{"formula": "AgZnCrF6", "sg": "P-31c", "xc": "r2SCAN+U", "mean atomic volume [Å³ per atom]": 13.7}